formula  space group  case  theory  remark  result
(001) silicon with HfO$_{2}$ over a nitrogen-containing SiO$_{2}$ interlayer  -  Hf atom (bonded to 5 O at 1.94 to 2.21 Å; 3.8 Å into the amorphous HfO2 from the SiO2/HfO2 interface nearest the channel's upper face) in a stack  r²SCAN ΔSCF on HSE06 geometries  atoms' shifts narrowly missed their lab check; one small model of the interface; a final state kept from drawing electrons into an empty level; the frozen core made Hf's shifts 21% too large in test molecules  ΔBE(Hf 4f) vs. the amorphous HfO$_{2}$ interior mean -0.30 eV
rearranged form of α-cristobalite SiO2(101) with NH2, after adsorbing 3.7 HCl per nm²  -  reaction HCl(g) → HCl(surface, split or whole), 1.63 nm² cell  rev-vdW-DF2//r²SCAN+rVV10  not checked against measurements; the surface is metastable, as it has a lower form  integral reaction energy at this coverage, averaged from zero coverage -0.94 eV; mean reaction energy between 2.5 nm⁻² and this coverage -0.93 eV
zinc-blende GaAs  F-43m  Cl on As's site, net spin 1 μB at charge +1 and 0 μB at charge 0  HISS  one charge is never the lowest (negative U); one vibration describes it poorly; such values missed their lab check  ħΩ (charge +1, +1/0 configuration coordinate) 12 meV; Huang–Rhys factor on the q = 0 potential energy surface, starting from the q = +1 structure 41; ħΩ (charge 0, +1/0 configuration coordinate) 17 meV
OH-terminated amorphous HfO$_{2}$ (6.7 OH nm⁻²)  -  surface O atom (bonded to Hf, and to Zr of the adsorbate; level with the adsorbate-free surface's top heavy atom) beside the adsorbed product of the step O-H* + ZrCp(NMe2)3 → O-Zr(C5H5)(NMe2)2* + HNMe2, adsorbed at a surface density of 0.84 × 10¹⁴ per cm²  PBEsol ΔSCF on r²SCAN+rVV10 geometries  its lab check passed, but had no case like this; one small patch, and a learned potential made the glass; the product may have lower forms  O 1s binding energy (referenced to the vacuum level of the adsorbate-free surface, calibrated to one measured line) 534.48 eV; XPS chemical shift of O 1s from the substrate component -0.03 eV